DFT results

crystal  space group  theory  remark  mixing energy relative to K3Na3Bi2 and K3Na3Sb2 in the P3m1 structure [meV/atom]
K3Na3BiSb  Cm  HSE06 hybrid DFT  doubtful: it includes the strain energy of another functional's geometry  0.566